DFT results

formula & space group & functional & result \\
\hline
InSn$_{2}$As & Pmmn & r²SCAN+rVV10 & net spin moment 0.00 Bohr magnetons per atom \\
Ba$_{3}$ScRhBi$_{4}$ & C2/m & r2SCAN & density 7.20 g/cc; signed distance to the hull of all other phases (positive above) 135 meV/atom; energy of cohesion 3.61 eV/atom; D(E$_{F}$) 0.40 per eV per atom \\
Cs$_{8}$MoAs$_{14}$S$_{4}$ & C2 & r²SCAN+rVV10 & volume per atom 38.3 Å³/atom \\
FeSi$_{2}$P$_{4}$ & Cm & r²SCAN+rVV10 & density 3.68 g/cc; energy of cohesion 4.37 eV/atom \\